DFT results

Calculations on Rb<sub>2</sub>Se<sub>2</sub>O<sub>7</sub> (space group C2/c, no. 15) with r²SCAN yield a m<sub>h</sub>* (∥ c) of 21 m0 and an effective mass of holes in the b direction of 24 m0.

With r2SCAN+rVV10, we obtain for SiH (space group P-3m1, no. 164) a hole eff. mass (ab plane) of 0.34 m0 and a m<sub>h</sub>* (∥ c) of 21 m0.

With r²SCAN, we obtain for LaZnPO (space group R-3m, no. 166) a hole eff. mass (ab plane) of 0.43 m0 and a m<sub>h</sub>* (∥ c) of 6.4 m0.

With r2SCAN+U, we obtain for Ni<sub>3</sub>OF<sub>5</sub> (space group Amm2, no. 38) a m<sub>h</sub>* (∥ c) of 0.81 m0, an a-axis hole effective mass of 9.7 m0 and an effective mass of holes in the b direction of 12 m0.

Calculations on SrCuScTeSe<sub>2</sub> (space group Cmcm, no. 63) with r2SCAN+rVV10 yield an a-axis hole effective mass of 0.19 m0, a m<sub>h</sub>* (∥ c) of 0.70 m0 and an effective mass of holes in the b direction of 6.7 m0.

Calculations on K2Li2ZrSe4 (space group C2/m) with r²SCAN yield an effective mass of holes in the b direction of 0.31 m0, a m<sub>h</sub>* (2° from a) of 1.4 m0 and an effective mass of holes at 2° to the ab-plane normal of 37 m0.

Calculations on Li<sub>3</sub>GaH<sub>6</sub> (space group P2<sub>1</sub>/c, no. 14) with r²SCAN yield an effective hole mass along a direction tilted 11° from the c axis of 1.2 m0, an effective mass of holes in the b direction of 2.6 m0 and a hole effective mass at 11° from the normal to the bc plane of 4.5 m0.

With r²SCAN, we obtain for Ba6ZnRu2O12 (space group C2/m) an effective mass of holes in the b direction of 3.2 m0, a m<sub>h</sub>* (6° from a) of 5.3 m0 and an effective mass of holes at 6° to the ab-plane normal of 19 m0.